DFT (r2SCAN) predicts that C14 Fe2Hf has a crystal density of 11.06 g/cm3, a decomposition energy ΔE_d (compound minus competing phases) of 12 meV/atom, an E_coh of 5.47 eV atom⁻¹ and a DOS(E_F) of 0.52 per eV per atom.
DFT (r2SCAN) predicts that 1T-PdSe2 in P-3m1 has a crystal density of 7.13 g/cm3, a decomposition energy ΔE_d (compound minus competing phases) of 17 meV/atom, an E_coh of 3.36 eV atom⁻¹ and a DOS(E_F) of 0.39 per eV per atom. In experiments on PdSe2 (distorted pyrite-type orthorhombic, Pbca), the density is 6.77 g/cm³.
r2SCAN+U+rVV10 predicts that Mo2K3Cl9 in P63/m has a crystal density of 2.81 g/cm3 and a decomposition energy ΔE_d (compound minus competing phases) of 16 meV/atom.
r2SCAN+rVV10 predicts that H5BNCl in Cmc21 has a crystal density of 1.39 g/cm3, a decomposition energy ΔE_d (compound minus competing phases) of 25 meV/atom and an E_coh of 3.56 eV atom⁻¹.
DFT (r2SCAN) gives RuMgLaSrO6 in Pc a crystal density of 6.07 g/cm3, a decomposition energy ΔE_d (compound minus competing phases) of -21 meV/atom and an E_coh of 5.77 eV atom⁻¹.
r2SCAN+rVV10 predicts that GaZr4N2 in Cmcm has a crystal density of 7.06 g/cm3, a decomposition energy ΔE_d (compound minus competing phases) of 36 meV/atom, an E_coh of 6.64 eV atom⁻¹ and a DOS(E_F) of 0.34 per eV per atom.
DFT (r2SCAN) predicts that perovskite TiYO3 in Pnma has a crystal density of 5.33 g/cm3, a decomposition energy ΔE_d (compound minus competing phases) of 22 meV/atom and an E_coh of 7.00 eV atom⁻¹.
DFT (r2SCAN) predicts that Ni7Mg24LiO32 in P4/mmm has a crystal density of 4.29 g/cm3, a decomposition energy ΔE_d (compound minus competing phases) of 3 meV/atom and an E_coh of 5.15 eV atom⁻¹.
DFT (r2SCAN) gives CdY2Ge2 in P4/mbm a crystal density of 6.46 g/cm3, a decomposition energy ΔE_d (compound minus competing phases) of -37 meV/atom, an E_coh of 4.23 eV atom⁻¹ and a DOS(E_F) of 0.28 per eV per atom.
r2SCAN+rVV10 predicts that AgY2RbS4 in Cmcm has a crystal density of 4.26 g/cm3, a decomposition energy ΔE_d (compound minus competing phases) of 22 meV/atom and an E_coh of 4.97 eV atom⁻¹.
r2SCAN+rVV10 predicts that Mg3Bi4Sb2 in P-1 has a crystal density of 7.23 g/cm3, an E_coh of 2.45 eV atom⁻¹ and a DOS(E_F) of 0.385 per eV per atom.
r2SCAN+rVV10 predicts that Zn4Mg13Sr2 in C2/m has a crystal density of 2.91 g/cm3, a decomposition energy ΔE_d (compound minus competing phases) of 8 meV/atom, an E_coh of 1.89 eV atom⁻¹ and a DOS(E_F) of 0.38 per eV per atom.